Formula & Case & Method & Remark & Result \\
\hline
Ru(cyclo[CH2CHCHCHCHCH])(CO)3 adsorbed on Ru(0001) precovered with 7.5 CO per nm² & supercell area of 1.59 nm² & optB88-vdW//rev-vdW-DF2 & the same calculation in rev-vdW-DF2 missed its lab check on clean surfaces & energy of formation from Ru(s), CH4(g), H2O(g) and H2(g) 9.30 eV \\
cyclo[C(CH3)CH2CH2CH2CH2] adsorbed on Ir(111) & - & r²SCAN+rVV10//rev-vdW-DF2 & the same calculation in rev-vdW-DF2 missed its lab check & formation energy referenced to gas-phase CH4 and H2 4.06 eV \\
cyclo-CCCH2CH2CCHCHCH2 adsorbed on Rh(211) & - & optB88-vdW//rev-vdW-DF2 & the same calculation in rev-vdW-DF2 missed its lab check & formation energy referenced to gas-phase CH4 and H2 7.09 eV \\
incoming N atom adsorbed on Mo(110) with 10.7 F per nm² already on the surface & supercell area of 1.12 nm² & r²SCAN+rVV10//rev-vdW-DF2 & the same calculation in rev-vdW-DF2 missed its lab check on clean surfaces; the layer rearranges into a higher form than its reference, and a lower one may exist; the layer has a lower arrangement that the search missed & formation energy referenced to gas-phase NH3 and H2 -0.59 eV; weakening of adsorption relative to the clean surface (positive if weaker) 0.36 eV \\
interstitial F in amorphous InGaZnO4 of low density (4.75 g/cm³) & at a site where it rests at charge -1 as a fluoride ion, with F bonded to In at 2.14 Å, In at 2.22 Å, Ga at 2.34 Å, Fermi level at the conduction band minimum, against ½F2 & DD-PBE0 & a learned potential made the glass; not checked against measurements; one site in one model & formation energy of the defect in the -1 charge state -4.57 eV \\
atomic N adsorbed on Si-terminated HfSi(210) (axes b < c < a) & - & RPBE//rev-vdW-DF2 & the same calculation in rev-vdW-DF2 missed its lab check & formation energy referenced to gas-phase NH3 and H2 -0.06 eV \\